Simulation summary

crystal, symmetry, case, functional, average volume per atom [Å³/atom]
monoclinic RuCoIr2Si8, "P2/m, no. 10", -3% uniaxial strain along [010], PET-OMAD-S (machine-learned potential), 14